r²SCAN+rVV10 gives RbCu2SbBr6 [R-3] a 5p-projected electron count per Sb site in the occupied bands of 2.1, a 4p-projected electron count per Br site in the occupied bands of 5.5 and a centre of gravity of the occupied Br 4p states with respect to the top of the valence band of -3.17 eV.
r²SCAN+rVV10 gives ScVTe₂O₈ [P2₁/c] a 5p-projected electron count per Te site in the occupied bands of 1.8, a centre of gravity of the occupied Te 5p states with respect to the top of the valence band of -4.18 eV, a 2p-projected electron count per O site in the occupied bands of 4.9 and a centre of gravity of the occupied O 2p states with respect to the top of the valence band of -2.45 eV.